Simulation summary

A H_i center in 4H-carborundum (4H polytype, charge state +1) was studied in DFT-r2SCAN (remark: such values missed their lab check), where its initial-state C 1s core-level binding energy shift relative to the pristine crystal for an atom 1.1 Å from the defect center equals 1.63 eV, its initial-state C 1s core-level binding energy shift relative to the pristine crystal for an atom 2.1 Å from the defect center equals 0.59 eV, its initial-state C 1s core-level binding energy shift relative to the pristine crystal for an atom 2.2 Å from the defect center equals 0.57 eV, its initial-state C 1s core-level binding energy shift relative to the pristine crystal for an atom 2.8 Å from the defect center equals 0.42 eV, its initial-state C 1s core-level binding energy shift relative to the pristine crystal for an atom 2.9 Å from the defect center equals 0.41 eV and its initial-state C 1s core-level binding-energy shift relative to the perfect crystal, averaged over 2 atoms 3.1 Å from the defect center equals 0.51 eV.

Within transition-state theory on r2SCAN+rVV10, (cyclopentadienyl)tris(dimethylamido)hafnium adsorbed on a full inhibitor layer of methanesulfonic acid (bound by MeSO3H + NH2* → CH3SO3* + NH3; 3.4 per nm²), less one molecule per cell, on amorphous Si3N4 with 4.3 NH2 and 4.3 NH per nm² (1.16 nm² cell, gas at 10 Pa) (remark: not checked against measurements; one patch of a glass that a learned potential made; the slab has a lower form; with estimated vibrations) is found to have a log10 θ_eq of the intact molecule at 250 °C, neglecting reactions of -6.8.

the gas-phase silylation SiHCl3 + SiHCl3 → Si2Cl6 + H2 was studied in r2SCAN-D4//ωB97X-D3(BJ) (remark: not checked against measurements), where its 298 K activation enthalpy for the singlet channel measured from the separated-reactant asymptote equals 267.7 kJ mol⁻¹.

Within DFT-PBEsol, yttrium-doped ZrO2, antipolar orthorhombic phase (Pbca), 6.25% of cation sites doped, 1.56% of oxygen sites vacant as compensation (in-plane lattice fixed to the polar phase's (111) plane at -1% biaxial strain, most stable orientation of this phase, one Zr30Y2O63 special quasirandom structure) (remark: not checked against measurements) is found to have a shortest lattice parameter of the pseudocubic cell of 5.024 Å, a length of the middle pseudocubic axis of 5.085 Å and a longest cell edge in the pseudocubic setting of 5.238 Å.

A Co atom (in a molecule with no bond to the surface; bonded to 7 C) of intact adsorbed CoCp(CO)2 on α-cristobalite SiO2(101) surface with 4.9 single silanol groups per nm² (θ = 0.61 nm⁻²) was studied in r2SCAN ΔSCF on r2SCAN+rVV10 geometries (remark: not checked against measurements; less sure for a transition metal in a compound), where its core-level Co 2p3/2 binding-energy shift (relative to Co bonded to 7 C in gaseous CoCp(CO)2) equals 0.38 eV, its initial-state part of the Co 2p3/2 shift (relative to Co bonded to 7 C in gaseous CoCp(CO)2) equals 1.10 eV and its final-state (screening) part of the Co 2p3/2 shift (relative to Co bonded to 7 C in gaseous CoCp(CO)2) equals -0.72 eV.

The reaction ZrI2* + F* + HI(g) → ZrI3* + HF(g) at a top Zr atom (originally bonded to 6 F) on (100) face of β-ZrF4 (surface unit cell of 1.54 nm²) was studied in RPBE//r2SCAN+rVV10 (remark: not checked against measurements), where its reaction energy of the ligand uptake step equals 1.65 eV.

Within LAK on r2SCAN geometries, an O atom (bonded to 3 In; 2.91 Å from the defect) at interstitial H (charge -1; as H on metal; nearest metals In at 1.8 Å, Ga at 1.9 Å, Ga at 2.5 Å, Ga at 2.8 Å and In at 3.8 Å) in amorphous InGaZnO4 generated with a cooling rate of 3 K/ps (remark: such values missed their lab check; a learned potential made the glass; usually not the lowest form at this charge; includes a lasting rearrangement of the glass; the sign means little, as η is near 1) is found to have a ¹⁷O quadrupolar coupling constant C_Q of 3.88 MHz.

The initial uptake of tricarbonyl(trimethylenemethane)ruthenium after the inhibitor acetic acid (100 Pa; a layer with a one-molecule gap in each cell wherever it stays) on clean (0001) surface of ruthenium in comparison with amorphous HfO2 bearing 6.7 OH per square nanometer (under 10 Pa of precursor) was studied in transition-state theory on rev-vdW-DF2//r2SCAN+rVV10 (no better than guessing on published processes) (remark: this method missed its lab check on sticking probabilities; first steps on ideal surfaces, not a film's selectivity; one patch of a glass that a learned potential made; this approach missed its lab check on selectivity; uptake on HfO2 may be too high; uptake on Ru(0001) is rough), where its log10 of the ratio of the uptake rate on Ru(0001) to that on HfO2 at 250 °C equals -4.5 and its log10 of the ratio of the uptake rate on Ru(0001) to that on HfO2 at 350 °C equals -3.9.

Mn_Mo+V_Te defect complex in free-standing 2H-MoTe2 single layer was studied in DFT-HSE06 (remark: a hybrid suits the metal reservoir poorly; a lower bound, as the guest's own compounds aren't counted; not checked against measurements), where its neutral-state formation energy at Mo-rich chemical potentials, with alpha-phase manganese as the Mn source equals 2.22 eV and its neutral-state formation energy at Te-rich chemical potentials, with alpha-phase manganese as the Mn source equals 1.72 eV.

HfCo2Si2 (I4/mmm) (r2SCAN structure) was studied in r2SCAN + Boltzmann transport with a constant mean free path (remark: this method missed its lab check; the bands' parts of the mean Hall coefficient nearly cancel, so unequal scattering could change even its sign), where its Hall carrier density at 295 K from the absolute value of the average Hall coefficient equals 26.8 ×10²² cm⁻³ and its Hall mobility per nm of mean free path at 295 K equals 0.183 cm²/Vs.

Within PW6B95-D3(BJ)//ωB97X-D3(BJ), the reactant complex of the gas-phase reaction Hf(MeCp)2(CH3)2 + Si(O)(OSiH3)2 → Hf(OSi(CH3)(OSiH3)2)(MeCp)2(CH3) (singlet; second reactant: a molecular model of a silanone, which is an Si=O; surface modeled: silica) (remark: not checked against measurements) is found to have a H − H(separated reactants) at 298 K of -109.9 kJ mol⁻¹.

A Zn atom (bonded to 5 O; 2.11 Å from the defect) at an O vacancy (charge +2; the missing O was bonded to 3 In and 1 Zn; nearest metals Zn at 2.1 Å, In at 2.2 Å, In at 2.5 Å, In at 2.7 Å and Zn at 3.4 Å) in amorphous In-Zn oxide (In:Zn = 1:1) was studied in LAK on r2SCAN geometries (remark: such values missed their lab check; a learned potential made the glass), where its ⁶⁷Zn quadrupole coupling constant (C_Q) equals -21.6 MHz.

A Ga atom (bonded to 4 O; 3.59 Å from the defect) at interstitial H (charge +1; as a hydroxyl; nearest metals Ga at 2.3 Å, Zn at 2.4 Å, Ga at 3.3 Å, Zn at 3.3 Å and Zn at 3.4 Å) in non-crystalline In–Ga–Zn oxide with [In]:[Ga]:[Zn] = 1:3:2 was studied in HSE06 on r2SCAN geometries (remark: such values missed their lab check; a learned potential made the glass), where its nuclear quadrupole coupling constant C_Q of ⁷¹Ga equals -13.3 MHz.

the first Si-N hydrolysis intermediate (silicon nitride cluster model Si(NH2)2F-NHSiH3, H2SO4-assisted, aqueous) (3 further explicit waters, etchant at 1 mol/L, its parts already together, associative path; at this point: adduct) was studied in ωB97M-V/SMD//B3LYP-D4, where its Si–N(leaving group) Wiberg bond index equals 0.81, its IAO atomic charge at the Si centre equals 1.80 e, its intrinsic atomic orbital (IAO) charge of the departing nitrogen equals -1.17 e and its new-bond Si–O Wiberg index equals 0.60.

the gas-phase reaction S(OiPr)2 → S(OiPr) + OiPr was studied in PBE0-D3(BJ) (remark: not checked against measurements), where its BDE at 298 K equals 257.3 kJ mol⁻¹ and its ΔS of reaction at T = 298 K and p = 1 bar equals 202 J/(mol K).

the BCl3 + SiH3N(CH3)2 → BCl2N(CH3)2 + SiH3Cl ligand-exchange transition state in the gas phase (on the singlet potential energy surface) was studied in ωB97X-D3(BJ), where its r(Si–Cl) for the bond being formed equals 2.20 Å and its Si–Cl Mayer bond order (forming bond) equals 0.80.

Within HSE06 on r2SCAN geometries, interstitial H (charge 0; as H on metal; nearest metals Ga at 2.2 Å, Ga at 2.9 Å, In at 3.1 Å, Ga at 3.3 Å and Ga at 3.3 Å) in amorphous In-Ga mixed oxide with a molar In-to-Ga ratio of 1:5 (remark: not checked against measurements; a learned potential made the glass; the structure isn't a minimum in HSE06; this form is never the stable one in HSE06) is found to have an rms width of the whole ESR spectrum from In, Ga and H hyperfine coupling of 24.7 mT, an overall ESR hyperfine broadening from In, Ga and H nuclei (standard deviation σ, single dominant nucleus excluded) of 5.4 mT and a spin-density participation ratio normalised to a cell of about 180 atoms of 0.013.

Within r2SCAN+rVV10, pseudomorphic cobalt on TiN(111) with a complete oxygen monolayer in the next nitrogen sites (3-ML overlayer) (remark: an idealized termination) is found to have a Φ of 4.00 eV, a nearest-neighbor distance from the first layer to substrate O of 1.96 Å, a net atomic charge from Bader analysis, per first-layer atom of 0.30 e, an abs(m_s) per atom in the topmost layer, Hirshfeld partitioning of 2.14 μ_B and an ε_d − E_F (top layer) of -1.92 eV.

Tricarbonyl(trimethylenemethane)ruthenium adsorbed on amorphous WO3 with 4.1 × 10¹⁴ OH/cm² (model of W native oxide) (in-plane cell area 1.46 nm², pressure of the gas 10 Pa) was studied in transition-state theory on ωB97M-V//r2SCAN+rVV10 (remark: not checked against measurements; one patch of a glass that a learned potential made), where its log10 θ_eq of the intact molecule at 250 °C, neglecting reactions equals -6.9.

A kink in a ledge lying along [1-11] on the (110) surface plane of Mo (molybdenum) (Im-3m) (vicinal model: unreconstructed (15 10 -3), interkink distance = 9.9 Å, terrace width = 8.7 Å, Mo site average for coordination 8 within 3.25 Å) was studied in DFT-PBEsol, where its outward displacement from the bulk position normal to the vicinal surface equals -0.20 Å, its mean bond strain with respect to the bulk crystal equals -3.0 % and its centroid of the occupied d-projected DOS with respect to E_F equals -2.23 eV.

SiH3SiH2 adsorbed on Rh(111) precovered with 1.3 acac per nm² (1.57 nm² cell, acac: acetylacetonate) was studied in rev-vdW-DF2 (remark: this method missed its lab check on clean surfaces), where its reaction energy of formation from gaseous SiH4 and gaseous H2 equals 1.39 eV.

Within r2SCAN-D4//ωB97X-D3(BJ), the reaction AlH2(NH3)(g) → AlH2(g) + NH3(g) (remark: not checked against measurements) is found to have a bond dissociation energy at 0 K of 1.03 eV.

Pt9Cu3B5 (platinum copper boride) (P-62m) (structure optimized with r2SCAN) was studied in r2SCAN+SOC, where its areal ballistic conductance for transport normal to the (0001) plane equals 0.487 ×10¹⁵ S/m², its areal ballistic conductance for transport normal to the (10-10) plane equals 0.153 ×10¹⁵ S/m², its areal ballistic conductance for transport normal to the (11-20) plane equals 0.149 ×10¹⁵ S/m² and its areal ballistic conductance for transport normal to the (10-11) plane equals 0.458 ×10¹⁵ S/m².

the gas-phase ion-pair formation e⁻ + GaMe2(SH) → GaMe(SH)⁺ + CH3⁻ + e⁻ was studied in r2SCAN-D4//ωB97X-D3(BJ) (remark: not checked against measurements), where its thermochemical threshold E_th(0 K) equals 9.78 eV.